1. In₃GaSe₄ (P3m1), -0.5% equibiaxial strain in (11-20): HSE06@PBE calculated band gap 0.94 eV